Within HSE06, cubic ordered CdSe₀.₈₇₅S₀.₁₂₅ (F-43m) is found to have a calculated energy gap including spin-orbit interaction of 1.44 eV.